Computed values

Compound	Space group	Case	Functional	Remark	Surface energy [J/m2]
strontium iron cobalt silicide SrFeCoSi2	I-4m2, No. 119	(100) slab, thickness t = 5.9 Å	r2SCAN	doubtful	1.38
NbPd2	I4/mmm	(100) surface, 10.0 Å film	MACE-MPA-0 (machine-learned potential)	-	2.12
francium iron fluoride Fr3FeF6	Fm-3m, No. 225	(110) slab, thickness t = 6.8 Å	HSE06	-	0.16
Ta2AlC MAX phase	P63/mmc	(11-20) surface, 7.7 Å film	vdW-DF3-opt1	doubtful: it includes the strain energy of another functional's geometry	3.14
(110)-oriented orthorhombic RuB2 surface	-	thickness t = 7.3 Å	BLYP	doubtful: it includes the strain energy of another functional's geometry	1.60
strontium rhenium fluoride SrReF6	Fm-3m, No. 225	(001) slab, thickness t = 13.0 Å	r2SCAN+rVV10	doubtful: it includes the strain energy of another functional's geometry	0.35
(11-20)-oriented ordered Mg0.25Hg0.25Zn0.5S surface	R3m, No. 160	thickness t = 9.8 Å	r2SCAN	-	0.40
Ca4La	R-3m	(11-20) surface, 5.7 Å film	r2SCAN+SOC	doubtful: it includes the strain energy of another functional's geometry	0.61
Sr-Rh-Zn compound Sr3Rh4Zn2	C2/m, No. 12	(110) slab, thickness t = 8.0 Å	r2SCAN	-	1.05
Ba-Au compound Ba3Au	R-3m, No. 166	(11-20) slab, thickness t = 6.9 Å	HSE06	doubtful: it includes the strain energy of another functional's geometry	0.36
Ni2AuCu	P4mm	(110) surface, 5.7 Å film	PBEsol	-	1.89
Ti-W-Cu-Al compound Ti2WCu4Al	P2_1/m, No. 11	(010) slab, thickness t = 5.0 Å	HSE06	doubtful: it includes the strain energy of another functional's geometry	1.95